First-principles data

Formula & Space group & Case & Method & Remark & Result \\
\hline
Pd5Se & C2/m & (100) surface, 3.8 Å film & PBEsol+DMFT & - & maximum PM-phase persistent d-shell moment 0.136 μ_B; highest instantaneous on-site magnetic moment of the d electrons 0.729 μ_B; quasiparticle mass enhancement 1.235 \\
Rh2CoCu2Al5 & Amm2 & (010) surface, 4.2 Å film & PBEsol & - & electronic DOS in a window of about ±0.2 eV centered on the Fermi energy 0.603 states/eV per atom; maximum local spin moment 0.000 μ_B \\
TaCrAlC & P6₃mc & (101̄0) face, film 12.9 angstroms in thickness & HSE06 & - & work function φ 4.27 eV \\
Cu2CdGeTe4 & I-42m & Bi substituting for Te, 1 in 16 & HSE06 & doubtful: it includes the strain energy of another functional's geometry & substitution energy E_sub 1.47 eV \\
V₂In & I4/mmm & - & HSE12s & - & electronic DOS in a window of about ±0.2 eV centered on the Fermi energy 0.453 states/eV per atom; ⟨vF⟩ 5.371 10⁵ m/s \\
LiCu₃TiTe₄ & P4̄3m & manganese-for-lithium substitution, 1 of 4 replaced & LDA & - & total spin magnetic moment of the cell 4.001 μ_B; maximum local spin moment 3.575 μ_B \\
Zn₄SSeTe₂ & Pmm2 & neutral tellurium-on-zinc antisite (next to 2 Se and 2 Te), 32-atom supercell, referenced to the pure elements & r²SCAN & - & defect formation enthalpy ΔHf 3.60 eV \\
Cs₂TeI₄ & I4/mmm & (101) face, film 19.3 angstroms in thickness & HISS & - & electron affinity χ 2.98 eV \\